| Crystal | Symmetry | System | Functional | Remark | Result |
|---|---|---|---|---|---|
| Al | Fm-3m | tensile axis [111], superimposed isotropic tension held at 2 GPa, remaining stresses relaxed, with the hydrostatically expanded crystal as the stress and strain reference | DFT-r2SCAN | past the first instability in r2SCAN | enthalpy change ΔH at a tensile strain of 17.5% 109.2 meV/atom; enthalpy change ΔH at a tensile strain of 20% 133.9 meV/atom; enthalpy change ΔH at a tensile strain of 22.5% 158.8 meV/atom; enthalpy change ΔH at a tensile strain of 25% 183.5 meV/atom; enthalpy change ΔH at a tensile strain of 27.5% 207.8 meV/atom |
| TiN | Fm-3m | [111] tensile test at a constant confining pressure of 8 GPa, other stresses relaxed, stress and strain measured from the hydrostatically compressed state | DFT-r2SCAN | past the first instability in r2SCAN | enthalpy change ΔH at a tensile strain of 35% 1285.7 meV/atom; enthalpy change ΔH at a tensile strain of 37.5% 1441.5 meV/atom; enthalpy change ΔH at a tensile strain of 40% 1600.1 meV/atom; enthalpy change ΔH at a tensile strain of 42.5% 1759.9 meV/atom; enthalpy change ΔH at a tensile strain of 45% 1918.8 meV/atom; enthalpy change ΔH at a tensile strain of 47.5% 2073.2 meV/atom |
| GaN | P63mc | wurtzite structure, under a constant hydrostatic pressure of 4 GPa, in tension along [2-1-10], other stresses relaxed, stress and strain counted from the hydrostatic state | DFT-r2SCAN | - | enthalpy change ΔH at a tensile strain of 1% 1.0 meV/atom; enthalpy change ΔH at a tensile strain of 2.5% 6.3 meV/atom; enthalpy change ΔH at a tensile strain of 5% 24.5 meV/atom; enthalpy change ΔH at a tensile strain of 7.5% 53.1 meV/atom; enthalpy change ΔH at a tensile strain of 10% 90.5 meV/atom; enthalpy change ΔH at a tensile strain of 12.5% 135.2 meV/atom |
| Ru | P6_3/mmc | [2-1-10] tensile test at a constant confining pressure of 4 GPa, other stresses relaxed, stress and strain measured from the hydrostatically compressed state | DFT-r2SCAN | - | enthalpy change ΔH at a tensile strain of 1% 2.1 meV/atom; enthalpy change ΔH at a tensile strain of 2.5% 12.6 meV/atom; enthalpy change ΔH at a tensile strain of 5% 46.8 meV/atom; enthalpy change ΔH at a tensile strain of 7.5% 96.6 meV/atom; enthalpy change ΔH at a tensile strain of 10% 156.0 meV/atom; enthalpy change ΔH at a tensile strain of 12.5% 219.1 meV/atom |
| CoSi2 | Fm-3m | fluorite phase, constant 2 GPa hydrostatic tensile prestress, uniaxial tension along [111] with all other stresses relaxed, stress and strain measured from the prestressed state | DFT-r2SCAN | the structure may change to another form before the highest stress | enthalpy change ΔH at a tensile strain of 22.5% 270.8 meV/atom |
| GaAs | F-43m | tensile axis [100], superimposed isotropic tension held at 2 GPa, remaining stresses relaxed, with the hydrostatically expanded crystal as the stress and strain reference | DFT-r2SCAN | - | enthalpy change ΔH at a tensile strain of 15% 137.8 meV/atom; enthalpy change ΔH at a tensile strain of 17.5% 185.0 meV/atom; enthalpy change ΔH at a tensile strain of 20% 237.4 meV/atom; enthalpy change ΔH at a tensile strain of 22.5% 294.1 meV/atom; enthalpy change ΔH at a tensile strain of 25% 354.0 meV/atom; enthalpy change ΔH at a tensile strain of 27.5% 416.0 meV/atom |
| Si | Fd-3m | [111] tensile test at a constant confining pressure of 4 GPa, other stresses relaxed, stress and strain measured from the hydrostatically compressed state | DFT-r2SCAN | - | enthalpy change ΔH at a tensile strain of 15% 237.6 meV/atom; enthalpy change ΔH at a tensile strain of 17.5% 309.2 meV/atom; enthalpy change ΔH at a tensile strain of 20% 383.0 meV/atom; enthalpy change ΔH at a tensile strain of 22.5% 457.0 meV/atom; enthalpy change ΔH at a tensile strain of 25% 529.2 meV/atom |
| Mo | Im-3m | [100] tensile test at a constant confining pressure of 8 GPa, other stresses relaxed, stress and strain measured from the hydrostatically compressed state | DFT-r2SCAN | - | enthalpy change ΔH at a tensile strain of 15% 312.8 meV/atom |
| InP | F-43m | under a constant hydrostatic pressure of 8 GPa, in tension along [100], other stresses relaxed, stress and strain counted from the hydrostatic state | DFT-r2SCAN | past the first instability in r2SCAN | enthalpy change ΔH at a tensile strain of 33.8% 580.1 meV/atom; enthalpy change ΔH at a tensile strain of 35% 613.8 meV/atom |
| Ta | Im-3m | under a constant hydrostatic tension of 2 GPa, in tension along [111], other stresses relaxed, stress and strain counted from the hydrostatic state | DFT-r2SCAN | - | enthalpy change ΔH at a tensile strain of 1% 1.1 meV/atom; enthalpy change ΔH at a tensile strain of 2.5% 6.8 meV/atom; enthalpy change ΔH at a tensile strain of 5% 26.5 meV/atom; enthalpy change ΔH at a tensile strain of 7.5% 55.6 meV/atom; enthalpy change ΔH at a tensile strain of 8.8% 71.6 meV/atom |
| RuAl | Pm-3m | under a constant hydrostatic pressure of 8 GPa, in tension along [111], other stresses relaxed, stress and strain counted from the hydrostatic state | DFT-r2SCAN | run without spin, though a magnetic state lies lower at the highest stress; past the first instability in r2SCAN | enthalpy change ΔH at a tensile strain of 15% 205.7 meV/atom; enthalpy change ΔH at a tensile strain of 17.5% 257.6 meV/atom; enthalpy change ΔH at a tensile strain of 20% 309.2 meV/atom; enthalpy change ΔH at a tensile strain of 22.5% 359.9 meV/atom; enthalpy change ΔH at a tensile strain of 25% 409.9 meV/atom; enthalpy change ΔH at a tensile strain of 27.5% 459.4 meV/atom |
| Cu | Fm-3m | tensile axis [100], superimposed isotropic tension held at 2 GPa, remaining stresses relaxed, with the hydrostatically expanded crystal as the stress and strain reference | DFT-r2SCAN | - | enthalpy change ΔH at a tensile strain of 1% 0.3 meV/atom; enthalpy change ΔH at a tensile strain of 2.5% 1.9 meV/atom; enthalpy change ΔH at a tensile strain of 5% 7.9 meV/atom; enthalpy change ΔH at a tensile strain of 7.5% 18.3 meV/atom; enthalpy change ΔH at a tensile strain of 10% 33.0 meV/atom |
| C | Fd-3m | under a constant hydrostatic pressure of 8 GPa, in tension along [111], other stresses relaxed, stress and strain counted from the hydrostatic state | DFT-r2SCAN | - | enthalpy change ΔH at a tensile strain of 1% 2.1 meV/atom; enthalpy change ΔH at a tensile strain of 2.5% 13.1 meV/atom; enthalpy change ΔH at a tensile strain of 5% 49.6 meV/atom; enthalpy change ΔH at a tensile strain of 7.5% 104.9 meV/atom; enthalpy change ΔH at a tensile strain of 10% 174.2 meV/atom; enthalpy change ΔH at a tensile strain of 12.5% 252.2 meV/atom |
| TaN | P-6m2 | WC-type, (0001)[1-100] shear under a constant hydrostatic pressure of 4 GPa, other stress components relaxed, stress and strain relative to the hydrostatic state | DFT-r2SCAN | - | strain enthalpy at 1.4% shear strain 1.7 meV/atom; strain enthalpy at 3.5% shear strain 10.6 meV/atom; strain enthalpy at 7% shear strain 41.7 meV/atom; strain enthalpy at 10.5% shear strain 91.2 meV/atom; strain enthalpy at 14% shear strain 154.5 meV/atom; strain enthalpy at 16.1% shear strain 195.5 meV/atom |
| Co | P6_3/mmc | [2-1-10] tensile test at a constant confining pressure of 4 GPa, other stresses relaxed, stress and strain measured from the hydrostatically compressed state | DFT-PBEsol | - | enthalpy change ΔH at a tensile strain of 1% 1.0 meV/atom; enthalpy change ΔH at a tensile strain of 2.5% 6.0 meV/atom; enthalpy change ΔH at a tensile strain of 5% 21.1 meV/atom; enthalpy change ΔH at a tensile strain of 6.2% 30.8 meV/atom; enthalpy change ΔH at a tensile strain of 7.5% 41.4 meV/atom; enthalpy change ΔH at a tensile strain of 8.4% 48.7 meV/atom |
| Rh | Fm-3m | tensile axis [100], superimposed isotropic tension held at 2 GPa, remaining stresses relaxed, with the hydrostatically expanded crystal as the stress and strain reference | DFT-r2SCAN | run without spin, though a magnetic state lies lower at the highest stress; past the first instability in r2SCAN | enthalpy change ΔH at a tensile strain of 12.5% 175.3 meV/atom; enthalpy change ΔH at a tensile strain of 15% 237.3 meV/atom; enthalpy change ΔH at a tensile strain of 17.5% 301.5 meV/atom; enthalpy change ΔH at a tensile strain of 20% 366.6 meV/atom; enthalpy change ΔH at a tensile strain of 22.5% 432.4 meV/atom; enthalpy change ΔH at a tensile strain of 25% 498.8 meV/atom |